Computed values

An O atom (bonded to 1 Ga and 2 Zn; 3.08 Å from the defect) at an O vacancy (charge 0; the missing O was bonded to 1 In, 1 Ga and 1 Zn; nearest metals In at 1.9 Å, Zn at 2.0 Å, Ga at 2.0 Å, Zn at 3.2 Å and Zn at 3.3 Å) in amorphous phase of In-Ga-Zn-O with 1:1:4 cation stoichiometry was studied in r2SCAN (remark: not checked against measurements; a learned potential made the glass; it may ionize in a larger cell; with the core hole its sign may differ), where its initial-state O 1s binding-energy shift (relative to its element's mean in the defect-free film) equals 0.26 eV and its initial-state O 1s binding-energy shift (relative to the same atom without the defect) equals 0.02 eV. An O atom (bonded to 2 In and 1 Zn; 3.39 Å from the defect) (the lower in shift of 2 such) at an O vacancy (charge +2; the missing O was bonded to 4 In; nearest metals In at 2.1 Å, In at 2.2 Å, In at 2.6 Å, In at 2.9 Å and In at 3.5 Å) in amorphous phase of In-Ga-Zn-O with 2:1:1 cation stoichiometry was studied in r2SCAN (remark: not checked against measurements; a learned potential made the glass; without the cell's charged background, about 0.2 eV higher per unit of positive charge; with the core hole its sign may differ), where its initial-state O 1s binding-energy shift (relative to its element's mean in the defect-free film) equals -0.17 eV and its initial-state O 1s binding-energy shift (relative to the same atom without the defect) equals 0.11 eV. Within r2SCAN, an O atom (bonded to 1 Ga and 3 Zn; 2.88 Å from the defect) at an O vacancy holding one H (charge +1; as H on metal; the missing O was bonded to 1 Ga and 2 Zn; nearest metals Ga at 1.8 Å, Zn at 1.9 Å, Zn at 2.3 Å, Zn at 2.6 Å and Ga at 3.3 Å) in amorphous phase of In-Ga-Zn-O with 1:3:6 cation stoichiometry (remark: not checked against measurements; a learned potential made the glass; without the cell's charged background, about 0.2 eV higher per unit of positive charge; with the core hole its sign may differ) is found to have an initial-state O 1s binding-energy shift (relative to its element's mean in the defect-free film) of 0.13 eV and an initial-state O 1s binding-energy shift (relative to the same atom without the defect) of 0.08 eV. An O atom (bonded to 2 In, 1 Ga and 1 Zn; to 1 In, 1 Ga and 1 Zn without the defect; 3.61 Å from the defect) at interstitial H (charge +1; as a hydroxyl; nearest metals Zn at 2.5 Å, Zn at 2.5 Å, In at 2.6 Å, In at 2.8 Å and In at 3.1 Å) in amorphous InGaZnO₄ (a-InGaZnO₄) was studied in r2SCAN (remark: not checked against measurements; a learned potential made the glass; includes a lasting rearrangement of the glass; without the cell's charged background, about 0.2 eV higher per unit of positive charge; with the core hole its sign may differ), where its initial-state O 1s binding-energy shift (relative to its element's mean in the defect-free film) equals 0.28 eV and its initial-state O 1s binding-energy shift (relative to the same atom without the defect) equals 0.10 eV. Within r2SCAN, an O atom (bonded to 3 In and 1 Ga; 3.05 Å from the defect) at an O vacancy holding one H (charge +1; as H on metal; the missing O was bonded to 3 In and 1 Ga; nearest metals In at 2.1 Å, Ga at 2.1 Å, In at 2.4 Å, In at 2.6 Å and In at 3.3 Å) in amorphous In-Ga oxide (In:Ga = 2:1) (remark: not checked against measurements; a learned potential made the glass; without the cell's charged background, about 0.2 eV higher per unit of positive charge; with the core hole its sign may differ) is found to have an initial-state O 1s binding-energy shift (relative to its element's mean in the defect-free film) of 0.36 eV and an initial-state O 1s binding-energy shift (relative to the same atom without the defect) of 0.02 eV. Within r2SCAN, an O atom (bonded to 4 In; 3.61 Å from the defect) at interstitial H (charge -1; as H on metal; nearest metals In at 1.8 Å, In at 2.0 Å, Ga at 3.3 Å, Ga at 3.4 Å and Ga at 3.5 Å) in indium gallium oxide (amorphous, 3 In per 1 Ga) (remark: not checked against measurements; a learned potential made the glass; usually not the lowest form at this charge; includes a lasting rearrangement of the glass; without the cell's charged background, about 0.2 eV higher per unit of positive charge; with the core hole its sign may differ) is found to have an initial-state O 1s binding-energy shift (relative to its element's mean in the defect-free film) of -0.32 eV and an initial-state O 1s binding-energy shift (relative to the same atom without the defect) of -0.13 eV. Within r2SCAN, an O atom (bonded to 1 In and 3 Zn; 3.72 Å from the defect) at interstitial H (charge +1; as a hydroxyl; nearest metals Zn at 2.3 Å, In at 2.6 Å, In at 2.6 Å, Zn at 2.6 Å and In at 2.9 Å) in amorphous In-Zn oxide (In:Zn = 2:1) (remark: not checked against measurements; a learned potential made the glass; without the cell's charged background, about 0.2 eV higher per unit of positive charge; with the core hole its sign may differ) is found to have an initial-state O 1s binding-energy shift (relative to its element's mean in the defect-free film) of 0.20 eV and an initial-state O 1s binding-energy shift (relative to the same atom without the defect) of -0.03 eV. Within r2SCAN, an O atom (bonded to 4 In; 3.32 Å from the defect) at an O vacancy holding one H (charge +1; as H on metal; the missing O was bonded to 3 In; nearest metals In at 1.9 Å, In at 2.3 Å, In at 2.4 Å, In at 3.4 Å and In at 4.0 Å) in amorphous In₂O₃ (a-In₂O₃) (remark: not checked against measurements; a learned potential made the glass; without the cell's charged background, about 0.2 eV higher per unit of positive charge; with the core hole its sign may differ) is found to have an initial-state O 1s binding-energy shift (relative to its element's mean in the defect-free film) of 0.38 eV and an initial-state O 1s binding-energy shift (relative to the same atom without the defect) of 0.14 eV. An O atom (bonded to 2 In and 2 Zn; 3.63 Å from the defect) (the lower in shift of 2 such) at an O vacancy (charge 0; the missing O was bonded to 2 In and 2 Zn; nearest metals Zn at 1.7 Å, In at 1.8 Å, In at 2.0 Å, Zn at 2.4 Å and Zn at 3.1 Å) in amorphous phase of In-Ga-Zn-O with 5:1:6 cation stoichiometry was studied in r2SCAN (remark: not checked against measurements; a learned potential made the glass; with the core hole its sign may differ), where its initial-state O 1s binding-energy shift (relative to its element's mean in the defect-free film) equals 0.03 eV and its initial-state O 1s binding-energy shift (relative to the same atom without the defect) equals -0.12 eV. An O atom (bonded to 1 In, 1 Ga and 2 Zn; 3.56 Å from the defect) at interstitial H (charge -1; as a hydroxyl; nearest metals Ga at 2.4 Å, Zn at 2.6 Å, Zn at 2.8 Å, In at 2.9 Å and Ga at 3.0 Å) in amorphous phase of In-Ga-Zn-O with 4:2:3 cation stoichiometry was studied in r2SCAN (remark: not checked against measurements; a learned potential made the glass; metals trap two of the electrons, and in HSE06 such forms are almost never as stable as charge +1; without the cell's charged background, about 0.2 eV higher per unit of positive charge; with the core hole its sign may differ), where its initial-state O 1s binding-energy shift (relative to its element's mean in the defect-free film) equals 0.07 eV and its initial-state O 1s binding-energy shift (relative to the same atom without the defect) equals -0.39 eV. An O atom (bonded to 2 In and 1 Ga; 3.54 Å from the defect) at interstitial H (charge -1; as a hydroxyl; nearest metals Ga at 2.4 Å, In at 2.7 Å, In at 2.8 Å, Zn at 3.0 Å and In at 3.0 Å) in amorphous In-Ga-Zn oxide (In:Ga:Zn = 1:1:2) was studied in r2SCAN (remark: not checked against measurements; a learned potential made the glass; it may ionize in a larger cell; metals trap two of the electrons, and in HSE06 such forms are almost never as stable as charge +1; includes a lasting rearrangement of the glass; without the cell's charged background, about 0.2 eV higher per unit of positive charge; with the core hole its sign may differ), where its initial-state O 1s binding-energy shift (relative to its element's mean in the defect-free film) equals 0.00 eV and its initial-state O 1s binding-energy shift (relative to the same atom without the defect) equals -0.11 eV. An O atom (bonded to 4 In; 2.77 Å from the defect) at interstitial H (charge -1; as H on metal; nearest metals In at 1.8 Å, In at 2.1 Å, In at 2.8 Å, In at 2.8 Å and In at 2.8 Å) in amorphous In-Ga-Zn oxide (In:Ga:Zn = 10:1:1) was studied in r2SCAN (remark: not checked against measurements; a learned potential made the glass; usually not the lowest form at this charge; without the cell's charged background, about 0.2 eV higher per unit of positive charge; with the core hole its sign may differ), where its initial-state O 1s binding-energy shift (relative to its element's mean in the defect-free film) equals -0.08 eV and its initial-state O 1s binding-energy shift (relative to the same atom without the defect) equals 0.06 eV. An O atom (bonded to 2 In and 2 Zn; 3.82 Å from the defect) at interstitial H (charge -1; as a hydroxyl; nearest metals Zn at 2.3 Å, Zn at 2.3 Å, In at 2.5 Å, Zn at 2.6 Å and Zn at 2.6 Å) in indium zinc oxide (amorphous, 1 In per 5 Zn) was studied in r2SCAN (remark: not checked against measurements; a learned potential made the glass; it may ionize in a larger cell; metals trap two of the electrons, and in HSE06 such forms are almost never as stable as charge +1; includes a lasting rearrangement of the glass; without the cell's charged background, about 0.2 eV higher per unit of positive charge; with the core hole its sign may differ), where its initial-state O 1s binding-energy shift (relative to its element's mean in the defect-free film) equals 0.16 eV and its initial-state O 1s binding-energy shift (relative to the same atom without the defect) equals 0.09 eV. An O atom (neighbours Ga at 1.88 Å (which has 4 O), Ga at 1.90 Å (4 O), Zn at 1.96 Å (4 O); 3.41 Å from the defect) at an O vacancy holding one H (charge +1; as H on metal; the missing O was bonded to 1 In, 1 Ga and 2 Zn; nearest metals Ga at 1.8 Å, Zn at 1.9 Å, In at 2.4 Å, Zn at 2.6 Å and Ga at 3.6 Å) in amorphous phase of In-Ga-Zn-O with 1:3:2 cation stoichiometry was studied in r2SCAN (remark: not checked against measurements; a learned potential made the glass; without the cell's charged background, about 0.2 eV higher per unit of positive charge; with the core hole its sign may differ), where its initial-state O 1s binding-energy shift (relative to its element's mean in the defect-free film) equals -0.44 eV and its initial-state O 1s binding-energy shift (relative to the same atom without the defect) equals -0.44 eV. An O atom (bonded to 1 In and 2 Zn; to 1 In and 3 Zn without the defect; 2.75 Å from the defect) at interstitial H (charge -1; as H on metal; nearest metals Zn at 1.6 Å, In at 1.9 Å, Zn at 2.4 Å, Zn at 2.7 Å and In at 2.8 Å) in indium zinc oxide (amorphous, 1 In per 1 Zn) was studied in r2SCAN (remark: not checked against measurements; a learned potential made the glass; usually not the lowest form at this charge; without the cell's charged background, about 0.2 eV higher per unit of positive charge; with the core hole its sign may differ), where its initial-state O 1s binding-energy shift (relative to its element's mean in the defect-free film) equals -0.54 eV and its initial-state O 1s binding-energy shift (relative to the same atom without the defect) equals 0.07 eV. An O atom (bonded to 1 Ga and 3 Zn; 3.23 Å from the defect) at an O vacancy holding one H (charge +1; as H on metal; the missing O was bonded to 2 Ga and 1 Zn; nearest metals Zn at 1.9 Å, Ga at 2.1 Å, Ga at 2.2 Å, Ga at 3.2 Å and Zn at 3.2 Å) in gallium zinc oxide (amorphous, 1 Ga per 1 Zn) was studied in r2SCAN (remark: not checked against measurements; a learned potential made the glass; without the cell's charged background, about 0.2 eV higher per unit of positive charge; with the core hole its sign may differ), where its initial-state O 1s binding-energy shift (relative to its element's mean in the defect-free film) equals 0.07 eV and its initial-state O 1s binding-energy shift (relative to the same atom without the defect) equals 0.01 eV. An O atom (neighbours Ga at 1.84 Å (which has 4 O), Ga at 1.85 Å (4 O), Ga at 2.15 Å (5 O)) in gallium zinc oxide (amorphous, 5 Ga per 1 Zn) (pristine structure from quench run 1) was studied in r2SCAN (remark: not checked against measurements; a learned potential made the glass), where its initial-state O 1s binding-energy shift (relative to its element's mean in the defect-free film) equals -0.23 eV. An O atom (bonded to 3 In and 1 Zn; to 2 In and 1 Zn without the defect; 2.89 Å from the defect) at an O vacancy (charge +2; the missing O was bonded to 1 In and 3 Zn; nearest metals Zn at 2.2 Å, In at 2.3 Å, Zn at 2.5 Å, Zn at 2.5 Å and Zn at 3.4 Å) in amorphous phase of In-Ga-Zn-O with 3:1:2 cation stoichiometry was studied in r2SCAN (remark: not checked against measurements; a learned potential made the glass; without the cell's charged background, about 0.2 eV higher per unit of positive charge; with the core hole its sign may differ), where its initial-state O 1s binding-energy shift (relative to its element's mean in the defect-free film) equals 0.70 eV and its initial-state O 1s binding-energy shift (relative to the same atom without the defect) equals 0.66 eV. Within r2SCAN, an O atom (bonded to 3 In and 1 Zn; 3.89 Å from the defect) at interstitial H (charge -1; as a hydroxyl; nearest metals In at 2.4 Å, In at 2.5 Å, In at 2.8 Å, In at 2.9 Å and In at 2.9 Å) in amorphous phase of In-Ga-Zn-O with 4:1:1 cation stoichiometry (remark: not checked against measurements; a learned potential made the glass; it may ionize in a larger cell; metals trap two of the electrons, and in HSE06 such forms are almost never as stable as charge +1; includes a lasting rearrangement of the glass; without the cell's charged background, about 0.2 eV higher per unit of positive charge; with the core hole its sign may differ) is found to have an initial-state O 1s binding-energy shift (relative to its element's mean in the defect-free film) of 0.83 eV and an initial-state O 1s binding-energy shift (relative to the same atom without the defect) of 0.17 eV. An O atom (bonded to 2 In and 1 Ga; 3.04 Å from the defect) at an O vacancy holding one H (charge -1; as H on metal; the missing O was bonded to 2 In and 2 Zn; nearest metals Zn at 2.0 Å, In at 2.3 Å, In at 2.4 Å, Ga at 2.5 Å and Zn at 2.6 Å) in amorphous phase of In-Ga-Zn-O with 3:1:1 cation stoichiometry was studied in r2SCAN (remark: not checked against measurements; a learned potential made the glass; it may ionize in a larger cell; metals trap two of the electrons, and in HSE06 such forms are almost never as stable as charge +1; without the cell's charged background, about 0.2 eV higher per unit of positive charge; with the core hole its sign may differ), where its initial-state O 1s binding-energy shift (relative to its element's mean in the defect-free film) equals -0.06 eV and its initial-state O 1s binding-energy shift (relative to the same atom without the defect) equals 0.15 eV. Within r2SCAN, an O atom (bonded to 2 In and 2 Ga; 3.41 Å from the defect) at interstitial H (charge -1; as a hydroxyl; nearest metals Ga at 2.5 Å, In at 2.7 Å, Ga at 3.2 Å, In at 3.2 Å and Ga at 3.5 Å) in amorphous phase of In-Ga-Zn-O with 2:2:1 cation stoichiometry (remark: not checked against measurements; a learned potential made the glass; it may ionize in a larger cell; metals trap two of the electrons, and in HSE06 such forms are almost never as stable as charge +1; includes a lasting rearrangement of the glass; without the cell's charged background, about 0.2 eV higher per unit of positive charge; with the core hole its sign may differ) is found to have an initial-state O 1s binding-energy shift (relative to its element's mean in the defect-free film) of 0.60 eV and an initial-state O 1s binding-energy shift (relative to the same atom without the defect) of -0.10 eV. Within r2SCAN, an O atom (bonded to 4 Zn; 3.78 Å from the defect) at interstitial H (charge -1; as a hydroxyl; nearest metals Zn at 2.2 Å, In at 2.4 Å, Zn at 2.5 Å, In at 2.6 Å and Zn at 2.6 Å) in indium zinc oxide (amorphous, 1 In per 3 Zn) (remark: not checked against measurements; a learned potential made the glass; it may ionize in a larger cell; metals trap two of the electrons, and in HSE06 such forms are almost never as stable as charge +1; includes a lasting rearrangement of the glass; without the cell's charged background, about 0.2 eV higher per unit of positive charge; with the core hole its sign may differ) is found to have an initial-state O 1s binding-energy shift (relative to its element's mean in the defect-free film) of 0.13 eV and an initial-state O 1s binding-energy shift (relative to the same atom without the defect) of 0.03 eV. Within r2SCAN, an O atom (bonded to 4 In; 3.86 Å from the defect) at an O vacancy (charge +2; the missing O was bonded to 3 In and 1 Ga; nearest metals In at 2.3 Å, In at 2.3 Å, Ga at 2.5 Å, In at 2.6 Å and In at 3.4 Å) in amorphous phase of In-Ga-Zn-O with 5:1:3 cation stoichiometry (remark: not checked against measurements; a learned potential made the glass; without the cell's charged background, about 0.2 eV higher per unit of positive charge; with the core hole its sign may differ) is found to have an initial-state O 1s binding-energy shift (relative to its element's mean in the defect-free film) of 0.36 eV and an initial-state O 1s binding-energy shift (relative to the same atom without the defect) of 0.26 eV. An O atom (bonded to 2 Ga and 1 Zn; 2.89 Å from the defect) at an O vacancy (charge 0; the missing O was bonded to 2 Ga and 2 Zn; nearest metals Ga at 1.6 Å, Ga at 1.7 Å, Zn at 2.6 Å, Zn at 2.8 Å and Zn at 3.3 Å) in gallium zinc oxide (amorphous, 1 Ga per 2 Zn) was studied in r2SCAN (remark: not checked against measurements; a learned potential made the glass; includes a lasting rearrangement of the glass; with the core hole its sign may differ), where its initial-state O 1s binding-energy shift (relative to its element's mean in the defect-free film) equals 0.00 eV and its initial-state O 1s binding-energy shift (relative to the same atom without the defect) equals -0.30 eV.